Simulation summary

Calculations on the gas-phase reaction Si(CH3)3(N(CH3)2) + Si(OCH3)(OSiH3)3 → Si(CH3)3(OCH3) + Si(OSiH3)3(N(CH3)2) (second reactant: a molecular model of a methoxy group; surface modeled: silica) with ωB97M-V//ωB97X-D3(BJ) (remark: not checked against measurements) yield a ΔHr(T = 298 K) of -6.1 kJ mol⁻¹, a ΔrG(100 °C, 1 bar) of -4.2 kJ mol⁻¹, a ΔrG(200 °C, 1 bar) of -4.0 kJ mol⁻¹, a ΔrG(300 °C, 1 bar) of -3.9 kJ mol⁻¹ and a ΔrG(400 °C, 1 bar) of -3.8 kJ mol⁻¹. Calculations on the gas-phase reaction CoCp(CO) + HOSiH2OSiH2OH → CoH(OSiH2OSiH2OH)Cp(CO) (second reactant: a molecular model of a pair of neighbouring silanols; surface modeled: silica) with PW6B95-D3(BJ)//ωB97X-D3(BJ) (remark: not checked against measurements) yield a ΔHr(T = 298 K) of 16.9 kJ mol⁻¹. With CCSD(T)//ωB97X-D3(BJ), we obtain for the gas-phase abstraction reaction of H atoms with RhCl(PF3)2 to give Rh(PF3)2 and HCl (remark: the same calculation in ωB97M-V missed its lab check on transition metals' reaction enthalpies) a ΔHr(T = 298 K) of -63.3 kJ mol⁻¹. Calculations on the gas-phase reaction Mo(MeCp)(CO)2(NO) + C6H5OH → Mo(OC6H5)(CO)2(NO) + MeCpH (second reactant: a molecular model of a phenolic hydroxyl; surface modeled: an oxidised carbon mask, or a resist; MeCpH: 1-methylcyclopentadiene) with r2SCAN-D4//ωB97X-D3(BJ) (remark: not checked against measurements; the new group bends back onto the metal, which a surface may not allow) yield a ΔHr(T = 298 K) of 126.7 kJ mol⁻¹. With r2SCAN-D4//PBE0-D3(BJ), we obtain for the gas-phase reaction Y(OMe)3 + H2O → Y(OH)(OMe)2 + MeOH (remark: not checked against measurements) a 298 K reaction enthalpy of 6.2 kJ mol⁻¹. With ωB97M-V//ωB97X-D3(BJ), we obtain for the gas-phase reaction HfCpCl3 + SiH(NH2)3 → HfHCl3 + Si(NH2)3(cyclo[CHCHCHCHCH]) (second reactant: a molecular model of a hydride on nitride; surface modeled: silicon nitride) (remark: not checked against measurements) a ΔHr(T = 298 K) of 189.3 kJ mol⁻¹, a ΔrG(100 °C, 1 bar) of 185.0 kJ mol⁻¹, a ΔrG(200 °C, 1 bar) of 183.9 kJ mol⁻¹, a ΔrG(300 °C, 1 bar) of 182.8 kJ mol⁻¹ and a ΔrG(400 °C, 1 bar) of 181.7 kJ mol⁻¹. Calculations on the gas-phase reaction RuOF3 → RuF3 + O with optB88-vdW//PBE0-D3(BJ) (remark: not checked against measurements) yield a ΔHr(T = 298 K) of 488.9 kJ mol⁻¹. Calculations on the gas-phase reaction PH3 + H2O → PH2(OH) + H2 with ωB97M(2)//PBE0-D3(BJ) (remark: not checked against measurements) yield a 298 K reaction enthalpy of 32.1 kJ mol⁻¹. With PW6B95-D3(BJ)//ωB97X-D3(BJ), we obtain for the gas-phase oxidative addition Ru(chd)(CO)2 + SiH4 → RuH(SiH3)(chd)(CO)2 (chd: 1,3-cyclohexadiene) (remark: the same calculation in ωB97M-V missed its lab check on transition metals' reaction enthalpies; the bond is only partly broken in the product) a ΔHr(T = 298 K) of -97.1 kJ mol⁻¹. With optB88-vdW//PBE0-D3(BJ), we obtain for the gas-phase reaction AlH2(CH3) → AlH(CH2) + H2 (remark: not checked against measurements) a ΔHr(T = 298 K) of 252.0 kJ mol⁻¹. With r2SCAN+rVV10//PBE0-D3(BJ), we obtain for the gas-phase reaction MoOCl3 → MoCl3 + O (remark: not checked against measurements) a ΔHr(T = 298 K) of 618.2 kJ mol⁻¹. With PBE0-D3(BJ), we obtain for the gas-phase reaction SiBr3CH3 → SiBr3 + CH3 (remark: not checked against measurements) a ΔHr(T = 298 K) of 362.6 kJ mol⁻¹ and a reaction entropy at 298 K and 1 bar of 165 J/(mol K).